| Crystal | Symmetry | Case | Functional | Remark | Zero phonon line (hole capture at charge -1) [eV] | Relaxation energy (hole capture at charge -1) [eV] | Mean phonon energy (hole capture at charge -1) [meV] | Lower bound on the Huang Rhys factor (hole capture at charge -1) | Classical barrier to nonradiative capture (hole capture at charge -1) [eV] | Emission peak if radiative (hole capture at charge -1) [eV] |
|---|---|---|---|---|---|---|---|---|---|---|
| IrSb₂ | P2₁/c, #14 | Sb-site Se, 4e site (0.16, 0.64, 0.32) | r²SCAN with HSE06 band edges | further charges may be stable | 0.50 | 0.17 | 15 | 11.2 | 0.17 | 0.33 |